Task: estimate the rev-vdW-DF2 result for the Br-transfer step from adsorbed BH2Br to the Mo(110) surface, BH2Br* → BH2* + Br* (remark: not checked against measurements).
Answer: reaction energy for separately adsorbed reactants and products -1.04 eV

Q: What does DD-RSH-CAM give for the Ta_{i} defect in ordered Hf0.5Zr0.5O2 in Cmmm (remark: a lower state may be missing; spin-orbit coupling matters here, and is left out; less sure for a partly filled d or f shell; a charge may not be stable; this method missed its lab check)?
A: The donor level (+/0) above Ev is 5.18 eV and the donor level (+/0) below Ec is 1.27 eV.

Q: What does optB88-vdW//rev-vdW-DF2 give for the reaction Ru(PhEt)(chd)* + O* → Ru(cyclo[C(CHCH3)CHCHCHCHCH])(chd)* + OH* on Ru(0001) precovered with 7.5 O per nm² (1.59 nm² cell, PhEt: ethylbenzene, chd: 1,3-cyclohexadiene) (remark: the same calculation in rev-vdW-DF2 missed its lab check on clean surfaces' barriers)?
A: The barrier height from the separately adsorbed reactants is 1.29 eV.

Q: What does harmonic transition-state theory on rev-vdW-DF2 give for CH3NCH* → CH3N* + CH* on the Si-terminated C49-TiSi2(021) surface (a < c < b) (remark: this method missed its lab check on barriers)?
A: The lg(k_fwd/s⁻¹) at 200 °C is 6.3, the lg(k_fwd/s⁻¹) at 300 °C is 7.4, the lg(k_fwd/s⁻¹) at 400 °C is 8.2 and the log10 of the reverse rate constant in s⁻¹ at 300 °C, per site at unit coverages is -2.3.

Task: estimate the r²SCAN+rVV10//rev-vdW-DF2 result for N2H4(ad) → 2 NH2(ad) on Rh(111) (CH2CHCH2 precoverage: 2.0 nm⁻²) (1.01 nm² cell) (remark: not checked against measurements; the slab's lower magnetic state isn't used).
Answer: reaction energy for separately adsorbed reactants and products -1.66 eV

Q: What does PBEsol + defect scattering theory give for the Zr_{Al} defect in Al3Sc (scandium trialuminide) in Pm-3m (remark: not checked against measurements)?
A: The Δρ0/c in the dilute limit is 32.7 μΩ cm per at.%.

Task: estimate the HSE06 result for Mg-Hf co-doped wurtzite Al0.67Sc0.33N with 8.33% Mg and 8.33% Hf on the cation sites (stress-free, one quasi-random Al24Sc16Hf4Mg4N48 cell, single domain) (remark: the same calculation in r2SCAN+rVV10 missed its lab check).
Answer: piezoelectric strain constant d33 69.7 pm/V, piezoelectric strain constant d31 -23.4 pm/V, piezoelectric strain constant d15 -1.6 pm/V and d33,f (clamped film, along c) 24.32 pm/V

Task: estimate the r2SCAN result for Cu substituting for Ru at the Σ3 (112)[1-10] symmetric tilt grain boundary in RuAl with the CsCl structure (substituting for Ru 1.3 Å from the boundary plane, one solute atom per 0.87 nm²) (remark: not checked against measurements; the host has moments that may be an artifact).
Answer: segregation energy relative to a substitutional site in bulk RuAl (negative = favorable segregation) -0.11 eV